Q: What does PBE0 give for Sn3Ca12SiO4 [Im-3m] (remark: doubtful: it includes the strain energy of another functional's geometry)?
A: The energy of mixing from Ca3SnO and Ca3SiO in the Pm-3m structure is 3.004 meV/atom.

Q: What does r²SCAN give for SnCa6SiO2 [P4/mmm]?
A: The energy of mixing from Ca3SnO and Ca3SiO in the Pm-3m structure is 3.532 meV/atom.